{"formula": "Ag4OS", "sg": "P-43m", "case": "nitrogen incorporated on the oxygen sublattice, 1 in 4", "xc": "GGA-PBEsol", "lattice parameter along the a axis [Å]": 4.988, "average nearest-neighbor distance at the 4-coordinate dopant site [Å]": 1.994, "atomic volume change ΔΩ/Ω0 [%]": -0.679}
{"formula": "InCrO2Cl2", "sg": "Pmm2", "xc": "rev-vdW-DF2", "lattice parameter along the a axis [Å]": 3.371, "b [Å]": 3.962, "c [Å]": 7.959}
{"formula": "Zr4WC5", "sg": "R-3m", "xc": "GGA-PBE", "lattice parameter along the a axis [Å]": 3.275, "c [Å]": 40.15}
{"formula": "Zr6FeTe2", "sg": "P31m", "case": "selenium incorporated on the tellurium sublattice, 1 in 6", "xc": "r²SCAN", "lattice parameter along the a axis [Å]": 7.768, "c [Å]": 3.591, "average nearest-neighbor distance at the 9-coordinate dopant site [Å]": 2.928, "atomic volume change ΔΩ/Ω0 [%]": -1.402}